Simulation summary

[HSE06] CuPaCl6 (#146): calculated band gap = 2.4 eV
[HSE06] VO2F (#33): calculated band gap = 3.5 eV